| Compound | Space group | Theory | Spin moment of Mo [μB] |
|---|---|---|---|
| MoBr<sub>3</sub> | No. 59 | PBE+U | 2.35 |